Calculated properties

[r2SCAN] CaZrZn17 [#160]: mean Bader charge on calcium atoms = 1.34 e, mean Bader charge on zirconium atoms = 1.44 e, mean Bader charge on zinc atoms = -0.16 e
[r2SCAN+rVV10] TlAcI [#166]: unsigned quadrupole coupling constant (QCC) of I = 64.4 MHz, frequency of the uppermost I NQR line = 19.3 MHz